Computed values

Crystal; Symmetry; Case; Functional; Result
Hg1 Te1; P42/mnm, No. 136; (001) biaxial strain, ε = +1.5%; Stillinger-Weber (force field); "E_strain 2.416 meV/atom; avg. in-plane stress (+ = tension) 0.709 GPa"
wolframite InTaO4; P2/c; +1% biaxial strain in the (001) plane, other dimensions held; PET-OMat-S (machine-learned potential); "E_strain 2.822 meV/atom; avg. in-plane stress (+ = tension) 3.527 GPa"
Ca1 Cd1 Mg2 O4; Cmmm, No. 65; (001) biaxial strain, ε = +3%; DFT-r2SCAN; "E_strain 17.93 meV/atom; avg. in-plane stress (+ = tension) 7.916 GPa"
As4 Ga2 In5 Sb3; R3m, No. 160; uniaxially strained by -3.6% along [0001]; BEEF-vdW; "E_strain 9.607 meV/atom; σ (uniaxial, tension positive) -2.647 GPa"
LiIrSe2; R-3m; -1.5% biaxial strain in the (11-20) plane; PET-OMAD-S (machine-learned potential); "E_strain 2.787 meV/atom; avg. in-plane stress (+ = tension) -1.644 GPa"
chalcopyrite CuBS2; -; uniaxially strained by +0.5% along [110]; DFT-r2SCAN; "E_strain 0.199 meV/atom; σ (uniaxial, tension positive) 0.910 GPa"
C1 Cd1 N2; R-3m, No. 166; (11-20) biaxial strain, ε = +1.5%; PET-OMat-S (machine-learned potential); "E_strain 3.278 meV/atom; avg. in-plane stress (+ = tension) 2.522 GPa"
CdSnSb2; I-42d; +1.2% biaxial strain in the (100) plane; DFT-PBEsol; "E_strain 1.489 meV/atom; avg. in-plane stress (+ = tension) 0.585 GPa"
MgCdSi2As4; I-4; +2.4% uniaxial strain along [110]; DFT-r2SCAN; "E_strain 3.307 meV/atom; σ (uniaxial, tension positive) 1.841 GPa"
InGaPSb; Pmm2; +2% biaxial strain in the (100) plane; DFT-PBEsol; "E_strain 7.866 meV/atom; avg. in-plane stress (+ = tension) 2.353 GPa"
S1 Se1 W1; P-3m1, No. 164; (0001) biaxial strain, ε = -0.8%; PET-OMat-S+D3(BJ) (machine-learned potential); "E_strain 1.885 meV/atom; avg. in-plane stress (+ = tension) -2.035 GPa"
ordered AlAs0.4Sb0.6; I-4m2, No. 119; (001) biaxial strain, ε = -1%; MS0; "E_strain 1.766 meV/atom; avg. in-plane stress (+ = tension) -1.046 GPa"
half-Heusler TiIrSb; -; uniaxially strained by +1.2% along [110]; PET-OMAD-S+D3(BJ) (machine-learned potential); "E_strain 1.042 meV/atom; σ (uniaxial, tension positive) 1.464 GPa"
Cd1 Ga2 O4; P-42m, No. 111; (001) biaxial strain, ε = +1.2%; DFT-PBEsol; "E_strain 1.734 meV/atom; avg. in-plane stress (+ = tension) 1.630 GPa"
ordered Sn0.5Ge0.5Se0.5Te0.5; R3m, No. 160; (0001) biaxial strain, ε = +3%; DFT-PBEsol; "E_strain 12.23 meV/atom; avg. in-plane stress (+ = tension) 2.405 GPa"
InAlP2; P3m1; -2.25% uniaxial strain along [0001], other dimensions held; GFN1-xTB (tight binding); "E_strain 5.292 meV/atom; σ (uniaxial, tension positive) -3.212 GPa"